{"formula": "NbW2CN2", "sg": "P-6m2", "case": "-1.6% biaxial strain in the (0001) plane", "xc": "DFT-PBEsol", "DOS near EF (about ±0.2 eV) [states/eV per atom]": 0.284, "elastic strain energy [meV/atom]": 14.04, "mean in-plane stress σ∥ (positive = tensile) [GPa]": -13.83}
{"formula": "Al2 Ni1 Zn1 Zr2", "sg": "C2/m", "xc": "DFT-PBEsol", "DOS near EF (about ±0.2 eV) [states/eV per atom]": 0.737}
{"formula": "TaVWN3", "sg": "Amm2", "case": "at 3 GPa", "xc": "LAK", "DOS near EF (about ±0.2 eV) [states/eV per atom]": 0.416}
{"formula": "Li3 Ti2 Zn3", "sg": "P4mm", "xc": "DFT (LDA)", "DOS near EF (about ±0.2 eV) [states/eV per atom]": 0.844}
{"formula": "Co3 Mo1 Ru3 W1", "sg": "P-6m2", "xc": "DFT (LDA)", "DOS near EF (about ±0.2 eV) [states/eV per atom]": 0.843}
{"formula": "B4 Mn3 W3", "sg": "Amm2", "case": "+3% [001] uniaxial strain, lateral dimensions fixed", "xc": "optB86b-vdW", "DOS near EF (about ±0.2 eV) [states/eV per atom]": 0.569, "spin polarization ratio near the Fermi energy [%]": 14.65, "largest atomic spin magnetic moment [μB]": 2.026}
{"formula": "TaPt3", "sg": "Pm-3m", "xc": "DFT (LDA)", "DOS near EF (about ±0.2 eV) [states/eV per atom]": 1.245, "avg. Fermi velocity vF [10⁵ m/s]": 2.624, "G_VRH [GPa]": 85.43, "E_VRH [GPa]": 234.5, "elastic stiffness constant C11 [GPa]": 422.0, "elastic stiffness constant C12 [GPa]": 248.5}
{"formula": "Ir1 Ni3 Si4", "sg": "Pm", "xc": "rSCAN", "DOS near EF (about ±0.2 eV) [states/eV per atom]": 0.253}